Computed values

crystal & space group & functional & optical absorption per unit volume of a small spherical particle in water between 400 and 700 nm [μm²/μm³] & optical absorption per unit volume of a small spherical particle in water between 700 and 1350 nm [μm²/μm³] \\
\hline
In4Au15Ag & P4/mmm & r²SCAN & 25 & 2.0 \\
Co2Ni2Ir & C2/m & r²SCAN & 11 & 3.3 \\
Ag4SrSi2 & Cmmm & r²SCAN & 24 & 8.3 \\
Ga2PtSc2 & P4/mbm & r²SCAN & 16 & 7.3 \\
Ga4In2Sr3 & C2/m & r²SCAN & 15 & 5.1 \\
Ru3Zr2Y & P4/mmm & r²SCAN & 12 & 5.1 \\
RhMg2Ca3 & C2/c & r²SCAN & 32 & 6.8 \\
Ag4SF2 & P2/m & r²SCAN & 13 & 12 \\
Ta2AuC & P63/mmc & r²SCAN & 13 & 5.7 \\
PdRbTe & C2/m & r2SCAN+rVV10 & 11 & 12 \\
BiRhMg & F-43m & r²SCAN & 28 & 8.5 \\
CaBi5 & Cmmm & r2SCAN+rVV10 & 10 & 2.7 \\
Sr4YSe5 & I4/m & r2SCAN+rVV10 & 1.1 & 18 \\
SrRhGa2 & Pnma & r²SCAN & 17 & 4.6 \\
Sn4InMg3Sr2 & P-4m2 & r²SCAN & 10 & 6.4 \\
KN2H6S & C2/c & r2SCAN+rVV10 & 11 & 13 \\